DFT results

Crystal  System  Method  E_vac − E_VBM [eV]
ZrO2 (zirconium(IV) oxide)  (100) film, film thickness ~10 Å  GGA-PBEsol  7.34